Computed values

Formula	Space group	Case	Theory	Remark	Result
monoclinic CuAl (110) surface	#12	outer planes as cut: Al/Al/Cu/Al at depths of 0.0/0.5/0.9/1.3 Å, axes: 12.1 × 4.1 × 6.9 Å	r2SCAN+rVV10//rev-vdW-DF2	not checked against measurements	surface energy per unit area (at mid-range chemical potentials) 1.9 J/m^2
undercoordinated Si site (one dangling bond, back bonds to Ge, O and Si) with additional bromine near the interface of HfO2/SiO2 on (001)-oriented Si0.75Ge0.25 pseudomorphically strained to Si	-	0.6 Å into the Si0.75Ge0.25 from interface 1, the upper (001) face of Si0.75Ge0.25 against SiO2	HSE06	one site in one model; shallow levels aren't counted; a lower structure may be missing	thermodynamically stable charge state for all Fermi levels in the Si0.75Ge0.25 gap 0.00 e